Formula; Symmetry; System; Functional; Remark; Result
bare Co(0001); -; ordered monolayer of the alkyne C14H26 (R-C≡CH → RCC* + ½ H2, R = dodecyl), 3.81 molecules per nm², 1 per cell; optB88-vdW on rev-vdW-DF2 geometries; not checked against measurements; reaction energy per molecule relative to the uncoated surface and gas-phase molecules (negative = favorable) -3.19 eV
Ti(CH3)Cl2* on TiSi2(131) (C54 phase, Si/Ti termination, cell with a < b < c); -; -; r²SCAN+rVV10//rev-vdW-DF2; the same calculation in rev-vdW-DF2 missed its lab check; formation energy referenced to solid Ti and gas-phase CH4, HCl and H2 -5.32 eV
diamond cubic elemental silicon; Fd-3m, #227; K interstitial, chemical potentials referenced to the elemental phases; rev-vdW-DF2 with HSE06 band edges; "a lower state may be missing; not checked against measurements"; "defect formation enthalpy with the Fermi energy at midgap 4.03 eV; q minimizing the formation energy E_f(q) at EF = Eg/2 above the VBM 1 e"
hydroxylated monoclinic HfO2(001), with 7.6 bridging OH per nm²; -; "band of the bend of OH bonded to two Hf (the highest in wavenumber of 3 such; 2 modes per cell) at the reacting site before the step O-H* + SiMe3(NMe2) → O-SiMe3* + HNMe2, 1.1 nm² cell"; rev-vdW-DF2; such values missed their lab check in r2SCAN+rVV10; intensity-weighted mean harmonic frequency 1106 cm^-1
hydroxylated ZrO2(-111) in the monoclinic phase, with 4.5 bridging OH/nm²; -; tricarbonyl(2,3-dimethylbutadiene)ruthenium adsorbed, supercell area of 1.33 nm²; transition-state theory on ωB97M-V//r²SCAN+rVV10; not checked against measurements; "activation energy of non-dissociative desorption at 250 °C (Arrhenius) 0.92 eV; log10 of the rate coefficient for molecular desorption in s⁻¹ at 150 °C 7.0; log10 of the rate coefficient for molecular desorption in s⁻¹ at 250 °C 9.2; log10 of the rate coefficient for molecular desorption in s⁻¹ at 350 °C 10.6; log10 of the rate coefficient for molecular desorption in s⁻¹ at 450 °C 11.5"
thermal ALD of RhSi on Si-terminated MnP-type RhSi(011) (b < a < c) using RhF6 followed by SiH3N(CH3)2; -; doses: 10 Pa for 2 s then 100 Pa for 10 s, with 5 s purges; a mean-field microkinetic model on r²SCAN+rVV10//rev-vdW-DF2 (worse than guessing on published processes); "this model missed its lab check; some by-products' volatility is assumed; saturation is unsure, as dense layers rebuild the surface; self-limited growth, with solid C favoured; the amount may depend on the film's assumed reach; the outcome rests on a by-product's vapour pressure, which is very unsure"; "net growth per cycle of rhodium at a deposition temperature of 200 °C 9.0 atoms/nm²; net growth per cycle of silicon at a deposition temperature of 200 °C 12 atoms/nm²"
bare ruthenium(0001); -; "reaction [C3H8N]* + HfCp(NMe2)3 → NMe2* + [C3H8N]Hf(C5H5)(NMe2)2* (HfCp(NMe2)3 = (cyclopentadienyl)tris(dimethylamido)hafnium) at a full inhibitor layer of trimethylamine (bound by NMe3 → C3H8N* + ½ H2; 3.2 per nm²), cell footprint 1.57 nm², gas pressure set to 10 Pa"; transition-state theory on r²SCAN+rVV10; "not checked against measurements; an unconfirmed saddle; the product can fall back, so it assumes a further step that takes 1 s; with estimated vibrations"; "common logarithm of the net per-site reaction rate in s⁻¹ at 150 °C, competition from other reactions ignored -26.1; common logarithm of the net per-site reaction rate in s⁻¹ at 250 °C, competition from other reactions ignored -25.0; common logarithm of the net per-site reaction rate in s⁻¹ at 350 °C, competition from other reactions ignored -24.3"
surface-bound C6H6 on the (110) facet of tungsten; -; A = 1.78 nm²; optB88-vdW//rev-vdW-DF2; not checked against measurements; "ΔE_ads per adsorbate (mean, 0.6 nm^-2, negative = exothermic) -2.36 eV; ΔE_ads per adsorbate (mean, 1.1 nm^-2, negative = exothermic) -2.32 eV; ΔE_ads per adsorbate (mean, 1.7 nm^-2, negative = exothermic) -2.27 eV; ΔE_ads per adsorbate (mean, 2.2 nm^-2, negative = exothermic) -2.22 eV; ΔE_ads per adsorbate (mean, 2.8 nm^-2, negative = exothermic) -1.70 eV"